First-principles data

Calculations on NdNi9Si2 (I41/amd) with GGA-PBE yield a lattice constant a of 9.807 Å and a lattice constant c of 6.199 Å.

With GGA-PBE, we obtain for MoNi (P4/mmm) a lattice constant a of 2.634 Å, a lattice constant c of 3.804 Å, a density of 9.728 g/cm³ and a mean distance to the nearest neighbour of 2.634 Å.

Calculations on Ru3Ni (Pmmm) (at 5 GPa) with GGA-PBEsol yield a lattice constant a of 2.628 Å, a lattice constant b of 3.686 Å, a lattice constant c of 5.157 Å, a density of 12.03 g/cm³, a mean distance to the nearest neighbour of 2.538 Å and a shortest distance from Ru to its first shell of neighbours of 2.498 Å.

With PBE+U, we obtain for Ba3CoGe5O14 (P321) a lattice constant a of 8.598 Å and a lattice constant c of 5.370 Å.

Calculations on Sn2GeSi (P-4m2) with r²SCAN yield a lattice constant a of 4.296 Å, a lattice constant c of 6.052 Å, a density of 5.026 g/cm³, a mean distance to the nearest neighbour of 2.620 Å, a shortest distance from Si to its first shell of neighbours of 2.613 Å and a longest distance from Si to its first shell of neighbours of 2.613 Å.

With r²SCAN+D3(BJ), we obtain for InGa3Se4 (Cm) (-1.6% equibiaxial strain in (100)) a lattice constant a of 16.63 Å, a lattice constant b of 3.754 Å, a lattice constant c of 6.517 Å, a density of 5.271 g/cm³, a mean distance to the nearest neighbour of 2.460 Å and a shortest distance from Ga to its first shell of neighbours of 2.429 Å.

Calculations on NiZn5O6 (P3m1) (-1% biaxial strain in the (0001) plane) with GGA-PBEsol yield a lattice constant a of 3.193 Å, a lattice constant c of 15.79 Å, a density of 5.737 g/cm³, a mean distance to the nearest neighbour of 1.957 Å, a shortest distance from Zn to its first shell of neighbours of 1.959 Å and a longest distance from Zn to its first shell of neighbours of 1.981 Å.

Calculations on ZnIn5 (R32) (+1% equibiaxial strain in (0001)) with r²SCAN yield a lattice constant a of 5.688 Å, a lattice constant c of 16.08 Å, a density of 7.070 g/cm³, a mean distance to the nearest neighbour of 3.260 Å, a shortest distance from In to its first shell of neighbours of 3.243 Å and a longest distance from In to its first shell of neighbours of 3.367 Å.

Experiment gives unstrained AgCu (amorphous) a density of 9.75 g/cm³ (metallic glass). With r²SCAN, we obtain for AgCu (P3m1) (-0.75% biaxial strain in the (11-20) plane) a lattice constant a of 2.760 Å, a lattice constant c of 8.737 Å, a density of 9.801 g/cm³, a mean distance to the nearest neighbour of 2.593 Å, a shortest distance from Cu to its first shell of neighbours of 2.480 Å and a longest distance from Cu to its first shell of neighbours of 2.793 Å.

Calculations on PtCu4Al2 (R3m) with GGA-PBEsol yield a lattice constant a of 2.704 Å, a lattice constant c of 43.65 Å, a density of 9.071 g/cm³, a mean distance to the nearest neighbour of 2.536 Å, a shortest distance from Pt to its first shell of neighbours of 2.638 Å and a longest distance from Pt to its first shell of neighbours of 2.704 Å.

Experimentally, Ti3Sn (P63/mmc) has a = 5.916, c = 4.764 Å (D0_19, Ni3Sn type) and a density of 6 g/cm³. Calculations on D019 Ti3Sn with GGA-PBEsol yield a lattice constant a of 5.833 Å, a lattice constant c of 4.697 Å, a density of 6.294 g/cm³ and a mean distance to the nearest neighbour of 2.881 Å.

With r²SCAN, we obtain for Ga3Al5As8 (P3m1) (P3m1 order with 25% unlike pairs) a lattice constant a of 4.002 Å, a lattice constant c of 26.34 Å, a density of 4.288 g/cm³ and a mean distance to the nearest neighbour of 2.454 Å.